DFT results

| Compound | Space group | Case | Method | IP [eV] |
|---|---|---|---|---|
| orthorhombic BaSrSn(101) | Pnma | top layer BaSn, then Ba, from the bulk band edges | r²SCAN | 2.59 |